Simulation summary

Formula, Space group, System, Functional, Remark, Result
Pt interstitial in a-Ni50Zr50, -, "relaxed from the largest voids, mean over sites", PBEsol on r²SCAN geometries, not checked against measurements; a learned potential made the glass, dissolution energy relative to bulk Pt -1.49 eV; solution energy at the transition state of the lowest-barrier hop (bulk Pt reference) -0.35 eV
Sb interstitial in a-Ru72B28, -, "relaxed from the largest voids, mean over sites", r2SCAN, not checked against measurements; a learned potential made the glass, dissolution energy relative to bulk Sb 1.22 eV
RuTi, Pm-3m, "Os on Ru's site, rich limits set by the pure elements or spontaneous vacancies, ignoring other compounds", optB86b-vdW on r²SCAN geometries, not checked against measurements, "defect formation energy of dissolved Os, Ru-rich chemical potentials, bulk Os reference 0.07 eV; defect formation energy of dissolved Os, Ti-rich chemical potentials, bulk Os reference -1.46 eV"
dinickel silicide (Ni2Si), Pnma, Hf atom occupying a Si lattice site, r2SCAN, not checked against measurements, "Hf impurity formation energy, referenced to bulk Hf and bulk Si 1.03 eV"
ruthenium monosilicide (RuSi), Pm-3m, "Co atom occupying a Ru lattice site, rich limits set by the pure elements or spontaneous vacancies, ignoring other compounds", PBEsol on r²SCAN geometries, not checked against measurements; a structure wasn't relaxed in its final electronic state, "defect formation energy of dissolved Co, Ru-rich chemical potentials, bulk Co reference 0.31 eV; defect formation energy of dissolved Co, Si-rich chemical potentials, bulk Co reference -0.61 eV"
N3 Nb4, I4/mmm, "Cl in an interstitial position, most stable site, Cl next to 6 Nb and 12 N, Cl taken from Cl2 gas", PBEsol on rescaled r²SCAN geometries, not checked against measurements, energy of solution ΔE_sol (ZPE not included) 2.51 eV; energy of solution corrected for zero-point vibrations using r2SCAN frequencies 2.55 eV
IrSi, Pnma, "K on Si's site, rich limits set by the pure elements or spontaneous vacancies, ignoring other compounds", optB86b-vdW on r²SCAN geometries, not checked against measurements; may not be converged with the cell's size, "defect formation energy of dissolved K, Ir-rich chemical potentials, bulk K reference 4.37 eV; defect formation energy of dissolved K, Si-rich chemical potentials, bulk K reference 5.66 eV"
molybdenum monocarbide (MoC), P-6m2, "In atom occupying a Mo lattice site, rich limits set by the pure elements or spontaneous vacancies, ignoring other compounds", RPBE on r²SCAN geometries, not checked against measurements, "defect formation energy of dissolved In, Mo-rich chemical potentials, bulk In reference 5.24 eV; defect formation energy of dissolved In, C-rich chemical potentials, bulk In reference 4.87 eV"
"interstitial Pt impurity in hydrogenated silicon carbonitride dielectric (amorphous SiCN:H, [H] = 39 at.%)", -, "charge 0, mean over cells' lowest sites", PBEsol on r²SCAN geometries, not checked against measurements; the glass is a bond-switching model, dissolution energy relative to bulk Pt 0.76 eV; E_sol vs. isolated Pt atom -5.66 eV
Si40O70 model of amorphous SiOₓ with x = 1.75, -, "one N2 molecule, at one cell's lowest site, centred 3.05 Å from the nearest atom of the undisturbed glass, closest contact N to O 3.08 Å", r²SCAN on r²SCAN+rVV10 geometries, not checked against measurements; the glass is a bond-switching model, "solution energy (relative to the free gas, negative if bound) -0.03 eV"
tungsten silicide (WSi2), I4/mmm, "Ge atom occupying a Si lattice site, rich limits set by the pure elements or spontaneous vacancies, ignoring other compounds", optB86b-vdW on r²SCAN geometries, not checked against measurements; may not be converged with the cell's size, "defect formation energy of dissolved Ge, W-rich chemical potentials, bulk Ge reference 0.23 eV; defect formation energy of dissolved Ge, Si-rich chemical potentials, bulk Ge reference 0.69 eV"
titanium disilicide (TiSi2), Cmcm, Ta atom occupying a Ti lattice site, r2SCAN, not checked against measurements, "Ta impurity formation energy, referenced to bulk Ta and bulk Ti 0.71 eV"
La interstitial in a-Na2Si2O5, -, "charge +3, Fermi level at mid-gap, mean over cells' lowest sites", HSE06 on r²SCAN geometries, not checked against measurements; a learned potential made the glass, E_sol vs. isolated La atom -8.92 eV
titanium diboride (TiB2), P6/mmm, "Pt atom occupying a B lattice site, rich limits set by the pure elements or spontaneous vacancies, ignoring other compounds", optB86b-vdW on r²SCAN geometries, not checked against measurements; may not be converged with the cell's size, "defect formation energy of dissolved Pt, Ti-rich chemical potentials, bulk Pt reference 3.93 eV; defect formation energy of dissolved Pt, B-rich chemical potentials, bulk Pt reference 5.58 eV"
N6 Ta5, P6_3/mcm, "V_Ta–C complex, the lowest of the inequivalent Ta sites, C next to 1 N, host N/Ta displaced off the lattice sites, including the vacancy's formation, C taken from diamond, removed Ta referred to the pure element", r²SCAN+rVV10 on rescaled r²SCAN geometries, "not checked against measurements; the real crystal is probably full of vacancies, unlike this ideal one; a site further from the vacancy may bind it more", energy of solution ΔE_sol (ZPE not included) 4.05 eV
TaN, P-62m, Ag on N's site, optB86b-vdW on r²SCAN geometries, not checked against measurements; may not be converged with the cell's size, E_sol(Ag) vs. bulk Ag and N2 10.18 eV